{"formula": "amorphous oxide of In and Ga in the atomic ratio 1:5", "case": "Ga atom (bonded to 5 O; to 6 O without the defect; 2.33 Å from the defect) at an O vacancy (charge +2; the missing O was bonded to 3 Ga; nearest metals Ga at 2.0 Å, Ga at 2.0 Å, Ga at 2.3 Å, Ga at 2.8 Å and Ga at 3.0 Å)", "xc": "r²SCAN", "remark": "such values missed their lab check; a learned potential made the glass", "quadrupole coupling C_Q of ⁷¹Ga [MHz]": -16.3, "field-gradient asymmetry η": 0.55}
{"formula": "amorphous 1:4:1 indium-gallium-zinc oxide", "case": "Ga atom (bonded to 5 O; 3.88 Å from the defect) at an O vacancy holding one H (charge +1; as H on metal; the missing O was bonded to 1 In, 1 Ga and 2 Zn; nearest metals Zn at 1.9 Å, Zn at 1.9 Å, In at 2.2 Å, Ga at 2.5 Å and Ga at 3.6 Å)", "xc": "r²SCAN", "remark": "such values missed their lab check; a learned potential made the glass; the sign means little, as η is near 1", "quadrupole coupling C_Q of ⁷¹Ga [MHz]": 13.4, "field-gradient asymmetry η": 0.97}
{"formula": "amorphous oxide of In and Ga in the atomic ratio 1:1", "case": "Ga atom (bonded to 5 O; to 4 O without the defect; 2.28 Å from the defect) at an O vacancy (charge +2; the missing O was bonded to 1 In and 2 Ga; nearest metals Ga at 1.8 Å, Ga at 2.3 Å, In at 2.5 Å, In at 3.1 Å and In at 3.4 Å)", "xc": "HSE06 on r2SCAN geometries", "remark": "such values missed their lab check; a learned potential made the glass", "quadrupole coupling C_Q of ⁷¹Ga [MHz]": -20.1}
{"formula": "amorphous oxide of Ga and Zn in the atomic ratio 5:1", "case": "Ga atom (bonded to 5 O; 3.25 Å from the defect) at an O vacancy (charge +2; the missing O was bonded to 3 Ga; nearest metals Ga at 1.6 Å, Ga at 2.2 Å, Ga at 2.6 Å, Ga at 3.3 Å and Ga at 3.4 Å)", "xc": "HSE06 on r2SCAN geometries", "remark": "such values missed their lab check; a learned potential made the glass; includes a lasting rearrangement of the glass", "quadrupole coupling C_Q of ⁷¹Ga [MHz]": -27.6}
{"formula": "amorphous Ga-Zn oxide (Ga:Zn = 1:2)", "case": "Ga atom (bonded to 4 O; 1.76 Å from the defect) at an O vacancy (charge +2; the missing O was bonded to 1 Ga and 3 Zn; nearest metals Ga at 1.8 Å, Zn at 2.2 Å, Zn at 2.3 Å, Zn at 2.3 Å and Zn at 3.1 Å)", "xc": "r²SCAN", "remark": "such values missed their lab check; a learned potential made the glass", "quadrupole coupling C_Q of ⁷¹Ga [MHz]": 22.3, "field-gradient asymmetry η": 0.47}
{"formula": "amorphous 1:2:1 indium-gallium-zinc oxide", "case": "Ga atom (bonded to 4 O at 1.81 to 1.87 Å) (the higher in coupling of 2 such), defect-free, quenched sample 6", "xc": "r2SCAN with semicore states", "remark": "such values missed their lab check; a learned potential made the glass", "quadrupole coupling C_Q of ⁷¹Ga [MHz]": 17.3}
{"formula": "amorphous InGaZnO4 (a-InGaZnO4)", "case": "Ga atom (bonded to 4 O; 2.93 Å from the defect) at an O vacancy holding one H (charge -1; as H on metal; the missing O was bonded to 1 In, 1 Ga and 1 Zn; nearest metals Zn at 1.7 Å, In at 1.9 Å, Ga at 2.3 Å, Ga at 2.6 Å and Ga at 3.1 Å)", "xc": "LAK on r2SCAN geometries", "remark": "such values missed their lab check; a learned potential made the glass; it may ionize in a larger cell; metals trap two of the electrons, and in HSE06 such forms are almost never as stable as charge +1", "quadrupole coupling C_Q of ⁷¹Ga [MHz]": -21.2}
{"formula": "amorphous oxide of Ga and Zn in the atomic ratio 2:1", "case": "Ga atom (bonded to 4 O at 1.82 to 1.86 Å), defect-free, quenched sample 6", "xc": "LAK on r2SCAN geometries", "remark": "such values missed their lab check; a learned potential made the glass; the sign means little, as η is near 1", "quadrupole coupling C_Q of ⁷¹Ga [MHz]": 12.7}
{"formula": "amorphous 1:3:2 indium-gallium-zinc oxide", "case": "Ga atom (bonded to 4 O; 2.95 Å from the defect) at an O vacancy (charge +2; the missing O was bonded to 2 Ga and 1 Zn; nearest metals Ga at 2.0 Å, Zn at 2.2 Å, Ga at 2.2 Å, Ga at 2.9 Å and Ga at 2.9 Å)", "xc": "r²SCAN", "remark": "such values missed their lab check; a learned potential made the glass", "quadrupole coupling C_Q of ⁷¹Ga [MHz]": 23.0, "field-gradient asymmetry η": 0.34}
{"formula": "amorphous oxide of Ga and Zn in the atomic ratio 1:1", "case": "Ga atom (bonded to 4 O; 3.49 Å from the defect) at an O vacancy (charge +2; the missing O was bonded to 2 Ga and 1 Zn; nearest metals Ga at 2.7 Å, Ga at 3.2 Å, Ga at 3.3 Å, Zn at 3.4 Å and Ga at 3.5 Å)", "xc": "LAK on r2SCAN geometries", "remark": "such values missed their lab check; a learned potential made the glass; includes a lasting rearrangement of the glass", "quadrupole coupling C_Q of ⁷¹Ga [MHz]": 12.3}
{"formula": "amorphous oxide of In and Ga in the atomic ratio 2:1", "case": "Ga atom (neighbours O at 1.89, 1.89, 1.90 and 2.16 Å; H at 1.69 Å; nearest metal Ga at 3.09 Å; 1.69 Å from the defect) at interstitial H (charge -1; as H on metal; nearest metals Ga at 1.7 Å, In at 2.2 Å, In at 2.8 Å, Ga at 2.9 Å and Ga at 3.1 Å)", "xc": "r²SCAN", "remark": "such values missed their lab check; a learned potential made the glass; the structure isn't a minimum in HSE06; usually not the lowest form at this charge", "quadrupole coupling C_Q of ⁷¹Ga [MHz]": -7.4, "field-gradient asymmetry η": 0.80}
{"formula": "amorphous 3:2:1 indium-gallium-zinc oxide", "case": "Ga atom (bonded to 4 O; 2.85 Å from the defect) at interstitial H (charge +1; as a hydroxyl; nearest metals Zn at 2.4 Å, In at 2.5 Å, Zn at 2.5 Å, Ga at 2.6 Å and Zn at 2.7 Å)", "xc": "LAK on r2SCAN geometries", "remark": "such values missed their lab check; a learned potential made the glass", "quadrupole coupling C_Q of ⁷¹Ga [MHz]": 10.7}
{"formula": "amorphous 10:1:1 indium-gallium-zinc oxide", "case": "Ga atom (bonded to 4 O; 3.36 Å from the defect) at interstitial H (charge +1; as a hydroxyl; nearest metals Zn at 2.5 Å, In at 2.7 Å, In at 2.8 Å, In at 2.8 Å and In at 3.4 Å)", "xc": "HSE06 on r2SCAN geometries", "remark": "such values missed their lab check; a learned potential made the glass", "quadrupole coupling C_Q of ⁷¹Ga [MHz]": 19.7}
{"formula": "amorphous In-Ga oxide (In:Ga = 3:1)", "case": "Ga atom (bonded to 4 O; 3.81 Å from the defect) at an O vacancy (charge +2; the missing O was bonded to 3 In and 1 Ga; nearest metals In at 2.2 Å, Ga at 2.2 Å, In at 2.3 Å, In at 2.5 Å and In at 3.3 Å)", "xc": "HSE06 on r2SCAN geometries", "remark": "such values missed their lab check; a learned potential made the glass; the structure isn't a minimum in HSE06", "quadrupole coupling C_Q of ⁷¹Ga [MHz]": 13.7}
{"formula": "amorphous 2:3:1 indium-gallium-zinc oxide", "case": "Ga atom (bonded to 5 O; 2.83 Å from the defect) at interstitial H (charge +1; as a hydroxyl; nearest metals Ga at 2.4 Å, In at 2.5 Å, Ga at 2.5 Å, Ga at 2.8 Å and Ga at 3.0 Å)", "xc": "HSE06 on r2SCAN geometries", "remark": "such values missed their lab check; a learned potential made the glass; includes a lasting rearrangement of the glass", "quadrupole coupling C_Q of ⁷¹Ga [MHz]": -7.0}
{"formula": "amorphous 2:1:1 indium-gallium-zinc oxide", "case": "Ga atom (bonded to 4 O at 1.86 to 1.92 Å), defect-free, quenched sample 8", "xc": "LAK on r2SCAN geometries", "remark": "such values missed their lab check; a learned potential made the glass", "quadrupole coupling C_Q of ⁷¹Ga [MHz]": 14.8}
{"formula": "amorphous oxide of In and Ga in the atomic ratio 1:2", "case": "Ga atom (bonded to 4 O at 1.85 to 1.88 Å) (the lower in coupling of 2 such), defect-free, quenched sample 3", "xc": "r2SCAN with semicore states", "remark": "such values missed their lab check; a learned potential made the glass", "quadrupole coupling C_Q of ⁷¹Ga [MHz]": -24.3}
{"formula": "amorphous 1:3:6 indium-gallium-zinc oxide", "case": "Ga atom (bonded to 4 O at 1.83 to 1.89 Å) (the highest in coupling of 3 such), defect-free, quenched sample 5", "xc": "r2SCAN with semicore states", "remark": "such values missed their lab check; a learned potential made the glass", "quadrupole coupling C_Q of ⁷¹Ga [MHz]": 15.0}
{"formula": "amorphous Ga2O3 (a-Ga2O3)", "case": "Ga atom (bonded to 4 O at 1.82 to 1.89 Å) (the highest in coupling of 4 such), defect-free, quenched sample 8", "xc": "LAK on r2SCAN geometries", "remark": "such values missed their lab check; a learned potential made the glass", "quadrupole coupling C_Q of ⁷¹Ga [MHz]": 18.6}
{"formula": "amorphous oxide of Ga and Zn in the atomic ratio 1:5", "case": "Ga atom (bonded to 4 O; 3.49 Å from the defect) at interstitial H (charge -1; as H on metal; nearest metals Zn at 1.6 Å, Zn at 1.7 Å, Zn at 3.1 Å, Zn at 3.5 Å and Ga at 3.5 Å)", "xc": "LAK on r2SCAN geometries", "remark": "such values missed their lab check; a learned potential made the glass; usually not the lowest form at this charge; includes a lasting rearrangement of the glass", "quadrupole coupling C_Q of ⁷¹Ga [MHz]": -16.9}
{"formula": "amorphous 2:1:3 indium-gallium-zinc oxide", "case": "Ga atom (bonded to 4 O; 2.07 Å from the defect) at an O vacancy (charge +2; the missing O was bonded to 2 Ga and 2 Zn; nearest metals Ga at 2.1 Å, Zn at 2.2 Å, Zn at 2.4 Å, Ga at 2.4 Å and Zn at 3.2 Å)", "xc": "LAK on r2SCAN geometries", "remark": "such values missed their lab check; a learned potential made the glass", "quadrupole coupling C_Q of ⁷¹Ga [MHz]": 32.3}